Simulation summary

According to r2SCAN+rVV10 with HSE06 band edges, NiSi2(111)/RuSb2(010) (remark: this method failed a lab check: a barrier's change between two metals on one substrate) has an n-type barrier height of -0.08 eV and a p-type barrier height of 0.60 eV.
At the r2SCAN+rVV10 level, a CuCl(100)/cubic ZnS(100) junction, lattice match 2 shows an ideal work of adhesion of 1.65 J/m2, a smallest atom-to-atom distance between the two slabs of 2.16 Å and an interface dipole Δ of -0.64 eV.